First-principles data

rev-vdW-DF2 gives an ordered monolayer of the carboxylic acid C12H24O3 (R-COOH → RCOO* + ½ H2, R = 11-hydroxyundecyl) on (110) face of bare tungsten (molecules packed at 4.04 per nm², 2 to a cell) (remark: a carboxylate has bent over, and binds through its carbon too) an average number of bonds anchoring the adsorbate to the surface of 4 per molecule and an avg. bond length, adsorbate C to substrate W of 2.49 Å.
rev-vdW-DF2 predicts that an ordered monolayer of C6H6O (R-OH → RO* + ½ H2, R = phenyl) on bare Ru(0001) (3.97 molecules per nm², 2 per cell) (remark: a ring has leant over, and binds through its carbons) has an average number of bonds anchoring the adsorbate to the surface of 6 per molecule, an avg. bond length, adsorbate O to substrate Ru of 2.06 Å and an avg. bond length, adsorbate C to substrate Ru of 2.46 Å.
rev-vdW-DF2 predicts that an ordered monolayer of the sulfonic acid C6H6O3S (R-SO3H → RSO3* + H*, R = phenyl, H* on a surface anion) on bare MgO(100) (3.25 molecules per nm², 2 per cell) has an average number of bonds anchoring the adsorbate to the surface of 3 per molecule and an avg. bond length, adsorbate O to substrate Mg of 2.24 Å.
rev-vdW-DF2 gives an ordered monolayer of the carboxylic acid C8H8O2 (R-COOH → RCOO* + H*, R = benzyl, H* on a surface anion) on adsorbate-free anatase TiO2(101) (molecules packed at 2.58 per nm², 1 to a cell) an average number of bonds anchoring the adsorbate to the surface of 2 per molecule and an avg. bond length, adsorbate O to substrate Ti of 2.08 Å.